HfSiO4 (I41/amd), Sb on Hf's site, with the pure elements as reservoirs by r2SCAN with HSE06 band edges (remark: not checked against measurements) => defect formation energy E^f for a mid-gap Fermi level 8.77 eV, lowest-formation-energy charge state at midgap -1 e
zinc-blende indium arsenide (F-43m, cubic), iridium-on-indium substitution, μ_i = μ_i(pure element) for every species by hybrid DFT (HSE06) (remark: a hybrid suits this metal reservoir poorly; not checked against measurements) => defect formation energy E^f for a mid-gap Fermi level 1.97 eV, lowest-formation-energy charge state at midgap 1 e, defect formation energy ΔH_D,q (q = +2, E_F = E_V) 1.68 eV, defect formation energy ΔH_D,q (q = +1, E_F = E_V) 1.75 eV, defect formation energy ΔH_D,q (q = 0, E_F = E_V) 2.17 eV
ScAl7N8 (Cm), H on N's site, an ordered alloy, on the 4b site with 3 Al + 1 Sc neighbours at a mean 1.91 Å, with the pure elements as reservoirs by rev-vdW-DF2 with HSE06 band edges (remark: not checked against measurements) => defect formation energy E^f for a mid-gap Fermi level 4.08 eV, lowest-formation-energy charge state at midgap 2 e
wurtzite zinc oxide, cobalt-on-zinc substitution, μ_i = μ_i(pure element) for every species by rev-vdW-DF2 with HSE06 band edges (remark: not checked against measurements) => defect formation energy E^f for a mid-gap Fermi level 1.38 eV, lowest-formation-energy charge state at midgap 1 e
rutile SnO2 (P42/mnm), S on O's site, with the pure elements as reservoirs by rev-vdW-DF2 with HSE06 band edges (remark: not checked against measurements) => defect formation energy E^f for a mid-gap Fermi level 4.41 eV, lowest-formation-energy charge state at midgap 0.00 e
alpha-gallium oxide (R-3c, rhombohedral), nickel-on-gallium substitution, μ_i = μ_i(pure element) for every species by r2SCAN with HSE06 band edges (remark: not checked against measurements) => defect formation energy E^f for a mid-gap Fermi level 2.96 eV, lowest-formation-energy charge state at midgap -1 e
zinc-blende ZnSe (F-43m), interstitial As, with the pure elements as reservoirs by r2SCAN with HSE06 band edges (remark: a lower state may be missing; not checked against measurements) => defect formation energy E^f for a mid-gap Fermi level 3.52 eV, lowest-formation-energy charge state at midgap 1 e
zinc-blende aluminum antimonide, sodium interstitial, μ_i = μ_i(pure element) for every species by rev-vdW-DF2 with HSE06 band edges (remark: a lower state may be missing; not checked against measurements) => defect formation energy E^f for a mid-gap Fermi level 0.41 eV, lowest-formation-energy charge state at midgap 1 e